Computed values

Crystal, Symmetry, Functional, Hole mass (harmonic mean over directions) [m_e]
K3Ag3P2, R-3m, r²SCAN+D4, 0.569